Calculated properties

monoclinic ZrO2 in P21/c, Ga on Zr's site next to a vacancy of O, charge -2, spin 1/2, on the O site with 3 Zr at a mean 2.09 Å, about C1 symmetry, nucleus: Zr with 6 O at 2.11 to 2.26 Å, with the most spin
functional: r2SCAN on HSE06 geometries
remark: hardly checked against measurements for such a metal; much of the isotropic part may be the PAW potential's error; the isotropic part is numerically unsure by about 3 MHz; the orbital term is left out, and may be large; the isotropic part lacks core polarization; in a test radical the isotropic part was over 25% off the all-electron value
⁹¹Zr isotropic hyperfine coupling constant: 53.8 MHz